neutral Na atom interacting with a neutral Pb atom in vacuum, most stable electronic state found by scalar-relativistic r²SCAN → highest occupied orbital energy (0.25 Å apart) -2.84 eV, highest occupied orbital energy (0.3 Å apart) -3.69 eV, highest occupied orbital energy (0.35 Å apart) -5.57 eV, highest occupied orbital energy (0.4 Å apart) -6.10 eV, highest occupied orbital energy (0.45 Å apart) -6.22 eV, highest occupied orbital energy (0.5 Å apart) -6.26 eV
an isolated pair of neutral Zn and Pb atoms, lowest electronic state found by scalar-relativistic r²SCAN → highest occupied orbital energy (0.35 Å apart) -3.88 eV, highest occupied orbital energy (0.4 Å apart) -3.99 eV, highest occupied orbital energy (0.45 Å apart) -5.09 eV, highest occupied orbital energy (0.5 Å apart) -5.05 eV, highest occupied orbital energy (0.6 Å apart) -5.38 eV, highest occupied orbital energy (0.7 Å apart) -6.01 eV
neutral Ne atom interacting with a neutral Ca atom in vacuum, most stable electronic state found by scalar-relativistic r²SCAN → highest occupied orbital energy (0.4 Å apart) -4.33 eV, highest occupied orbital energy (0.45 Å apart) -2.93 eV, highest occupied orbital energy (0.5 Å apart) -4.00 eV, highest occupied orbital energy (0.6 Å apart) -3.51 eV, highest occupied orbital energy (0.7 Å apart) -2.75 eV, highest occupied orbital energy (0.8 Å apart) -2.12 eV
neutral Ne atom interacting with a neutral Zr atom in vacuum, most stable electronic state found by scalar-relativistic r²SCAN → highest occupied orbital energy (0.2 Å apart) -5.08 eV, highest occupied orbital energy (0.25 Å apart) -5.29 eV, highest occupied orbital energy (0.3 Å apart) -5.64 eV, highest occupied orbital energy (0.35 Å apart) -5.53 eV, highest occupied orbital energy (0.4 Å apart) -5.37 eV, highest occupied orbital energy (0.45 Å apart) -5.11 eV
neutral Cr atom interacting with a neutral Ag atom in vacuum, most stable electronic state found by scalar-relativistic r²SCAN → highest occupied orbital energy (0.25 Å apart) -1.33 eV, highest occupied orbital energy (0.3 Å apart) -3.00 eV, highest occupied orbital energy (0.35 Å apart) -4.28 eV, highest occupied orbital energy (0.4 Å apart) -4.86 eV, highest occupied orbital energy (0.45 Å apart) -4.68 eV, highest occupied orbital energy (0.5 Å apart) -4.31 eV
neutral C atom interacting with a neutral V atom in vacuum, most stable electronic state found by scalar-relativistic r²SCAN → highest occupied orbital energy (0.35 Å apart) -3.04 eV, highest occupied orbital energy (0.4 Å apart) -1.83 eV, highest occupied orbital energy (0.45 Å apart) -1.03 eV, highest occupied orbital energy (0.5 Å apart) -2.72 eV, highest occupied orbital energy (0.6 Å apart) -2.79 eV, highest occupied orbital energy (0.7 Å apart) -2.92 eV
an isolated pair of neutral Mn and Os atoms, lowest electronic state found by scalar-relativistic r²SCAN → highest occupied orbital energy (0.7 Å apart) -4.67 eV, highest occupied orbital energy (0.8 Å apart) -4.40 eV, highest occupied orbital energy (0.9 Å apart) -4.36 eV, highest occupied orbital energy (1 Å apart) -4.31 eV, highest occupied orbital energy (1.1 Å apart) -3.56 eV, highest occupied orbital energy (1.2 Å apart) -3.66 eV
neutral Mg atom interacting with a neutral Zn atom in vacuum, most stable electronic state found by scalar-relativistic r²SCAN → highest occupied orbital energy (1.1 Å apart) -4.44 eV, highest occupied orbital energy (1.2 Å apart) -4.33 eV, highest occupied orbital energy (1.3 Å apart) -4.15 eV, highest occupied orbital energy (1.4 Å apart) -3.99 eV, highest occupied orbital energy (1.5 Å apart) -3.85 eV, highest occupied orbital energy (1.6 Å apart) -3.71 eV
an isolated pair of neutral C and Sb atoms, lowest electronic state found by scalar-relativistic r²SCAN → highest occupied orbital energy (1.1 Å apart) -3.80 eV, highest occupied orbital energy (1.2 Å apart) -4.87 eV, highest occupied orbital energy (1.3 Å apart) -5.74 eV, highest occupied orbital energy (1.4 Å apart) -6.36 eV, highest occupied orbital energy (1.5 Å apart) -6.80 eV, highest occupied orbital energy (1.6 Å apart) -6.92 eV
neutral N atom interacting with a neutral Se atom in vacuum, most stable electronic state found by scalar-relativistic r²SCAN → highest occupied orbital energy (0.125 Å apart) -3.26 eV, highest occupied orbital energy (0.15 Å apart) -3.21 eV, highest occupied orbital energy (0.2 Å apart) -3.13 eV, highest occupied orbital energy (0.25 Å apart) -3.09 eV, highest occupied orbital energy (0.3 Å apart) -2.61 eV, highest occupied orbital energy (0.35 Å apart) -2.88 eV
an isolated pair of neutral Mg and Rh atoms, lowest electronic state found by scalar-relativistic r²SCAN → highest occupied orbital energy (0.5 Å apart) -4.67 eV, highest occupied orbital energy (0.6 Å apart) -5.02 eV, highest occupied orbital energy (0.7 Å apart) -5.41 eV, highest occupied orbital energy (0.8 Å apart) -4.02 eV, highest occupied orbital energy (0.9 Å apart) -3.49 eV, highest occupied orbital energy (1 Å apart) -3.31 eV
neutral K atom interacting with a neutral I atom in vacuum, most stable electronic state found by scalar-relativistic r²SCAN → highest occupied orbital energy (0.25 Å apart) -3.24 eV, highest occupied orbital energy (0.3 Å apart) -3.84 eV, highest occupied orbital energy (0.35 Å apart) -4.07 eV, highest occupied orbital energy (0.4 Å apart) -4.27 eV, highest occupied orbital energy (0.45 Å apart) -4.16 eV, highest occupied orbital energy (0.5 Å apart) -3.56 eV
neutral Ba atom interacting with a neutral Tl atom in vacuum, most stable electronic state found by scalar-relativistic r²SCAN → highest occupied orbital energy (1.5 Å apart) -2.80 eV, highest occupied orbital energy (1.6 Å apart) -2.73 eV, highest occupied orbital energy (1.8 Å apart) -2.57 eV, highest occupied orbital energy (2 Å apart) -2.42 eV, highest occupied orbital energy (2.2 Å apart) -2.92 eV, highest occupied orbital energy (2.4 Å apart) -2.96 eV
neutral K atom interacting with a neutral Te atom in vacuum, most stable electronic state found by scalar-relativistic r²SCAN → highest occupied orbital energy (0.25 Å apart) -2.62 eV, highest occupied orbital energy (0.3 Å apart) -3.75 eV, highest occupied orbital energy (0.35 Å apart) -3.79 eV, highest occupied orbital energy (0.4 Å apart) -3.17 eV, highest occupied orbital energy (0.45 Å apart) -3.14 eV, highest occupied orbital energy (0.5 Å apart) -3.31 eV
an isolated pair of neutral He and Ne atoms, lowest electronic state found by scalar-relativistic r²SCAN → highest occupied orbital energy (1.2 Å apart) -9.83 eV, highest occupied orbital energy (1.3 Å apart) -10.89 eV, highest occupied orbital energy (1.4 Å apart) -11.72 eV, highest occupied orbital energy (1.5 Å apart) -12.35 eV, highest occupied orbital energy (1.6 Å apart) -12.82 eV, highest occupied orbital energy (1.8 Å apart) -13.41 eV
neutral Ti atom interacting with a neutral Ni atom in vacuum, most stable electronic state found by scalar-relativistic r²SCAN → highest occupied orbital energy (1.8 Å apart) -3.55 eV